DFT results

compound & case & theory & remark & result \\
\hline
amorphous Si3N4 with 4.3 NH2 and 4.3 NH per nm² & reaction Mo(CO)6 → Mo(CO)5* + CO at a full inhibitor layer of CF3COOH (bound by CF3COOH + NH2* → C2O2F3* + NH3; 3.4 per nm²), 1.16 nm² cell & ωB97M-V//r2SCAN+rVV10 & not checked against measurements; its edge-sharing tetrahedra may be unusually reactive; one patch of a glass that a learned potential made; the slab has a lower form & energy change of reaction from isolated reactants to adsorbed products 0.80 eV; reaction energy from the separated reactants to the separated products 0.92 eV \\
bare ruthenium(0001) & reaction Ru(tmm)(CO)3 → C7H5O3Ru* + H* (by C-H scission; Ru(tmm)(CO)3 = tricarbonyl(trimethylenemethane)ruthenium) at a full inhibitor layer of CF3COOH (bound by CF3COOH → C2O2F3* + ½ H2; 6.3 per nm²), A = 1.57 nm², P = 10 Pa & transition-state theory on rev-vdW-DF2//r2SCAN+rVV10 & not checked against measurements; a surface atom is drawn up, over an unknown barrier; from a constrained structure, not a true saddle; the final products' energy is unknown; the inhibitors move aside, over an unknown barrier; with estimated vibrations & lg(r_net / s⁻¹) per site, competing pathways excluded, T = 150 °C -85.1; lg(r_net / s⁻¹) per site, competing pathways excluded, T = 250 °C -69.1; lg(r_net / s⁻¹) per site, competing pathways excluded, T = 350 °C -58.2 \\